First-principles data

Nb3Ir5 [Amm2] by DFT (r2SCAN) → theoretical density 16.75 g cm⁻³, average nearest-neighbor distance 2.727 Å, lattice constant a 4.524 Å, unit-cell parameter b 5.603 Å, c-axis lattice parameter 9.697 Å, average distance d_avg from Nb to the 12 nearest atoms 2.798 Å
Y3Ru2Au [P4/mmm], point defect Cd_Au, 1 in every 4 substituted by r2SCAN+SOC → N(E) within ~0.4 eV of EF 0.505 states/eV per atom
YMn2PN [Cmcm], (100) face, 7.1 Å slab by SOGGA → magnetic moment per atom 1.02 μB/atom
Na2Te2AsPO10 [P1] by LC-ωPBE → theoretical energy band gap 10.11 eV